Simulation summary

A (11-20) slab of ordered Sn0.2Ge0.8Se0.4Te0.6 (No. 160) (6.2 Å film) was studied in DFT (PBEsol) (remark: doubtful: the cell's symmetry or starting geometry may have kept it from a lower structure), where its electron affinity equals 4.3 eV.